First-principles data

When the (301) facet of Co₈Ir [I4/mmm, no. 139] is calculated with r2SCAN, the electron work function is 5.11 eV.
When the (111) facet of L21 Ni₂TaGa (no spin) is calculated with r2SCAN, the electron work function is 4.88 eV.
When the (10-14) surface of Sc2C [R-3m] is calculated with r2SCAN, the electron work function is 3.07 eV.
When the (110) surface of RhH2 [Fm-3m] is calculated with r2SCAN, the electron work function is 4.95 eV.
We ran PBEsol on the (001) surface of ZrGeSb [P4/nmm] and found that its electron work function is 4.77 eV.
When the (021) surface of Hf2CuGe4 [Cmcm] is calculated with r2SCAN, the electron work function is 4.60 eV.
We ran r2SCAN on the (021) facet of Ni₅Si₂ [Cccm, no. 66] (no spin) and found that its electron work function is 4.93 eV.
When the (010) facet of Hf₃BN₂ [Cmcm, no. 63] is calculated with r2SCAN, the electron work function is 1.83 eV.
When the (011) facet of La₃Ni [Pnma, no. 62] (no spin) is calculated with r²SCAN+rVV10, the electron work function is 2.80 eV.
We ran r2SCAN on the (0001) surface of Ni3In2Se2 [R-3m] (no spin) and found that its electron work function is 4.67 eV.
When the (100) facet of CuNb₄Te₂Se₆ [C2/m, no. 12] is calculated with r²SCAN+rVV10, the electron work function is 5.34 eV.
We ran r2SCAN on the (202̄1) facet of Zr₄Al₃ [P6/mmm, no. 191] and found that its electron work function is 3.54 eV.